According to r²SCAN, an additional C atom in a-Ti$_{47}$N$_{33}$O$_{20}$ (in one cell, at the highest saddle of the easiest endless path, with nearby atoms N 1.89, Ti 2.02, N 2.04, Ti 2.08, Ti 2.16, Ti 2.22, Ti 2.58 Å away) (remark: a learned potential made the glass) has an imaginary wavenumber of C with the host held fixed, lowest of its three modes of 390 cm-1, a C vibrational frequency (host atoms fixed, middle of three modes) of 548 cm-1 and a highest of the three local vibrational mode (LVM) frequencies of C in the frozen host of 725 cm-1.